Calculated properties

| Formula | Symmetry | Method | Result |
|---|---|---|---|
| SrCa2Ni | Cmcm, orthorhombic | r²SCAN+rVV10 | DOS at E_F 0.54 per eV per atom |
| Mg5Pd2In5 | C2/m, monoclinic | DFT (r2SCAN) | interband ε_2 at 3 eV 7.9; interband ε_2 at 5 eV 3.0 |
| Fe2NiZn | P4mm, tetragonal | DFT (r2SCAN) | magnetization M 1.49 μB/atom |
| ordered Hf0.25Zr0.75Cu | Cm, monoclinic | DFT (r2SCAN) | interband ε_2 at 0.5 eV 96; interband ε_2 at 0.75 eV 59; interband ε_2 at 1 eV 45; interband ε_2 at 1.25 eV 36; interband ε_2 at 1.5 eV 30; interband ε_2 at 2 eV 18 |